With r²SCAN, we obtain for monoclinic Li4Ba2PbO6 [P21/m, #11] a calculated min. direct gap of 1.39 eV. Calculations on Na3GdF6 [P21/m] with r2SCAN+rVV10 yield a calculated band gap E_g of 6.29 eV. Calculations on Na3NiMn2O6 [C2] with GGA-PBE yield a V/N of 10.5 A^3/atom. Calculations on tetragonal CePt2Al2 [P4/nmm, #129] with r²SCAN yield a total magnetic moment per atom of 0.00 Bohr magnetons per atom. Calculations on Ge2TeS [R3m] with GGA-PBE yield a calculated band gap E_g of 0.57 eV. Calculations on chalcopyrite CuInSe2 [I-42d, #122] with HSEsol yield a total magnetic moment per atom of 0.00 Bohr magnetons per atom. With HSE06, we obtain for cubic Na2PtH6 [Fm-3m, #225] a calculated min. direct gap of 5.46 eV and a theoretical density of 4.20 g/cm^3. Calculations on rhombohedral Ta2VC2 [R-3m, #166] with r2SCAN+rVV10 yield a V/N of 11.8 A^3/atom.